Simulation summary

| Compound | Space group | System | Method | Result |
|---|---|---|---|---|
| Ti4AlC2S | P-6m2 | (11-20) surface, 7.8 Å film | GGA-PBEsol | density of states within about 0.2 eV of the Fermi level 0.574 states/eV per atom |
| NbCu₃SeTe₃ | R3m, no. 160 | - | r²SCAN | lattice constant a 8.279 Å; lattice constant c 10.34 Å |